| Crystal | System | Functional | Remark | ¹⁷O quadrupolar coupling constant C_Q [MHz] |
|---|---|---|---|---|
| amorphous In-Zn oxide (In:Zn = 1:5) | O atom (bonded to 1 In and 3 Zn; 3.57 Å from the defect) at an O vacancy holding one H (charge -1; as H on metal; the missing O was bonded to 2 In and 1 Zn; nearest metals In at 1.7 Å, Zn at 1.8 Å, In at 2.6 Å, Zn at 2.8 Å and In at 3.0 Å) | LAK on r²SCAN geometries | such values missed their lab check; a learned potential made the glass; it may ionize in a larger cell; metals trap two of the electrons, and in HSE06 such forms are almost never as stable as charge +1 | -3.07 |
| indium gallium oxide (amorphous, 1 In per 2 Ga) | O atom (bonded to 3 Ga; 3.57 Å from the defect) at interstitial H (charge +1; as a hydroxyl; nearest metals Ga at 2.3 Å, Ga at 2.4 Å, In at 2.8 Å, Ga at 3.0 Å and Ga at 3.0 Å) | LAK on r²SCAN geometries | such values missed their lab check; a learned potential made the glass | 5.02 |